First-principles data

| Compound | Space group | Case | Method | Remark | Result |
|---|---|---|---|---|---|
| Ga4AsBi3 | P-43m | - | DFT-HSE06 | - | electronic DOS in a window of about ±0.4 eV centered on the Fermi energy 0.037 states/eV per atom |
| triclinic Fe1 La2 O6 Sc1 | P-1, #2 | - | PBEsol+DMFT | not the ground state | maximum PM-phase persistent d-shell moment 4.681 Bohr magnetons; highest instantaneous on-site magnetic moment of the d electrons 4.711 Bohr magnetons |
| Bi2 Hg1 Sn1 | - | thin (11-20)-oriented layer, about 9 Å thick ({110} on the underlying cubic axes), with Mg for the outermost Hg | DFT-PBEsol | doubtful | electronic DOS in a window of about ±0.2 eV centered on the Fermi energy 0.566 states/eV per atom |
| HfZrMoZn | P4mm | V substituting for Zr, 1 in 8 | DFT-HSE06 | doubtful: it includes the strain energy of another functional's geometry | energy of substitution 0.62 eV |
| hexagonal Cd1 Pb1 Se2 | P6<sub>3</sub>mc, #186 | (10-10) facet, 11.0 Å film | DFT-PBEsol | - | E<sub>surf</sub> 0.18 J/m2 |
| Cr2WMoN4 | P-6m2 | (11-20) surface, 7.0 Å film | DFT-PBEsol | doubtful | magnetic moment 0.02 Bohr magnetons per atom |
| monoclinic Cd1 Mg1 Te3 Zn1 | C2, #5 | - | DFT-HSE06 | - | calculated VBM–CBM gap 2.24 eV |
| Ca6PdSb2 | P-62m | Sn substituting for Sb, 16.7% Sn | DFT (LDA) | - | electronic DOS in a window of about ±0.4 eV centered on the Fermi energy 0.641 states/eV per atom |
| CaCoMnGe2 | I-4m2 | - | PBEsol+SOC | - | calculated VBM–CBM gap 0.00 eV |
| tetragonal Ir1 Nb1 Ta2 | P4<sub>2</sub>/mmc, #131 | Ta<sub>Ir</sub><sup>×</sup>, 32-atom cell | DFT-r2SCAN | - | average outward displacement of the defect's nearest neighbors 0.012 Å; maximum displacement of a host atom from its unrelaxed position 0.021 Å |
| cubic Cr1 Ni4 Zr1 | F-43m, #216 | Ta<sub>Zr</sub>, 1 in 4 | DFT-PBEsol | not the ground state | energy of substitution 0.61 eV |
| ScAu8Ag2 | - | (100) film, about 14 Å thick (on the ordered crystal's own axes), with Zn for the outermost Ag | DFT-HSE06 | - | calculated VBM–CBM gap 0.00 eV |
| Rh2 Ta1 | - | thin (001)-oriented layer, about 12 Å thick, with Ir for the outermost Rh | DFT-PBEsol | - | work function φ 4.25 eV |
| Fe2 Ge1 | - | thin (110)-oriented layer, about 11 Å thick, with Mn for the outermost Fe | DFT (LDA) | - | work function φ 4.77 eV |
| tetragonal Cu4 Pt5 | I4/mmm, #139 | (1 0 0) facet, 8.1 Å film | DFT-r2SCAN | - | mean nearest-neighbour (NN) spacing 2.571 Å; extent of the slab's atomic coordinates along the surface normal 6.571 Å; closest atom–atom distance 2.542 Å |
| tetragonal Sn1 Ti2 | I4/mmm, #139 | (0 0 1) facet, 4.5 Å film | vdW-DF2 | - | calculated VBM–CBM gap 0.00 eV |
| rhombohedral Co2 Fe1 Ni1 | R3m, #160 | (11-20) facet, 6.2 Å film | DFT-HSE06 | doubtful: the run may have ended in a false, metastable or unconverged electronic or spin state | magnetic moment 1.93 Bohr magnetons per atom |
| Mo2Se3Te | Imm2 | - | rev-vdW-DF2 | - | formation energy -0.56 eV atom⁻¹ |
| triclinic Ir1 O1 Pt1 Ra1 Se5 | P1, #1 | - | DFT-PBEsol | - | electronic DOS in a window of about ±0.4 eV centered on the Fermi energy 0.610 states/eV per atom |
| tetragonal Ge1 O6 Ti2 | P4<sub>2</sub>/mnm, #136 | (0 0 1) facet, 8.8 Å film | HISS | - | calculated min. direct gap 4.016 eV |
| Ti<sub>2</sub>ZnN MAX phase | - | (10-10) facet, 12.9 Å film | GAM | doubtful: it includes the strain energy of another functional's geometry | E<sub>surf</sub> 2.20 J/m2 |
| monoclinic Mo4 V1 | C2/m, #12 | (0 0 1) facet, 5.3 Å film | WC | doubtful: it includes the strain energy of another functional's geometry | E<sub>surf</sub> 3.36 J/m2 |
| tetragonal Ir1 Pt1 W2 | P4/mmm, #123 | (1 1 0) facet, 9.6 Å film | HSE12s | doubtful: it includes the strain energy of another functional's geometry | E<sub>surf</sub> 3.52 J/m2 |
| Ti8MoRh23 | P4/mmm | - | HSE12s | - | electronic DOS in a window of about ±0.4 eV centered on the Fermi energy 0.554 states/eV per atom |
| cubic Ag1 Bi1 Sr2 | Fm-3m, #225 | (1 1 0) facet, 8.4 Å film | PBEsol+D3(BJ) | - | E<sub>surf</sub> 0.97 J/m2 |
| trigonal Co2 F6 Fe1 | P-31m, #162 | Al<sub>Co</sub>, 1 in 6 | DFT-r2SCAN | - | net μ<sub>spin</sub> per cell 1.797 Bohr magnetons; largest single-site spin moment (m<sub>max</sub>) 3.599 Bohr magnetons |
| monoclinic Ag1 Cu8 Ni1 Pt2 | P2/m, #10 | V<sub>Cu</sub><sup>×</sup> (site 5 of 5), 24-atom cell, from the pure elements | DFT-HSE06 | doubtful: it includes the strain energy of another functional's geometry | defect formation energy 1.41 eV |
| tetragonal Hf3 Si1 | I-4, #82 | - | SevenNet-l3i5 (machine-learned potential) | - | volume per atom 20.0 Å³/atom |
| monoclinic As1 In5 N1 P3 | Cm, #8 | (0 1 0) facet, 4.0 Å film | PET-OMAD-S+D3(BJ) (machine-learned potential) | - | E<sub>surf</sub> 0.79 J/m2 |
| Sn3Si11C2 | P3m1 | Mg substituting for Sn (site 1 of 3), 1 in 9 | PET-OMat-S (machine-learned potential) | - | energy of substitution 0.10 eV |
| monoclinic Al5 Ga1 In2 N8 | Cm, #8 | Ga<sub>i</sub><sup>×</sup>, 32-atom cell | DFT-HSE06 | - | calculated gap between the highest occupied and lowest unoccupied levels 0.000 eV |
| C15 NbCo2 | Fd-3m | Pb substituting for Nb, 1 in 8 | rSCAN | - | electronic DOS in a window of about ±0.4 eV centered on the Fermi energy 1.393 states/eV per atom |